Calculated properties

Compound; Symmetry; Theory; Result
YIr4Ga6; P-6m2, #187; DFT-r2SCAN; "spectral extent of optical hyperbolicity 0.00 eV; average interband ε₂ between 800 and 2500 nm 46"
SrBi2Al2O7; R32, #155; DFT-r2SCAN; "∂E_g/∂p -27.9 meV/GPa; calculated slope of E_g versus the natural logarithm of volume 1.69 eV; calculated a_V (lowest direct gap) 1.69 eV; incompressibility K 60.6 GPa"